Computed values

At the PBE level, rhombohedral Mn$_2$Ir$_4$HgGe (R-3m, no. 166) shows a net magnetic moment of 1.02 μB per atom.
According to PBEsol, tetragonal LaYAu$_2$Bi$_4$ (P4mm, no. 99) (+2% uniaxial strain along [100], other dimensions held) has a mean distance to the nearest neighbour of 3.114 Å, a shortest distance from Bi to its first shell of neighbours of 2.944 Å and a longest distance from Bi to its first shell of neighbours of 3.918 Å.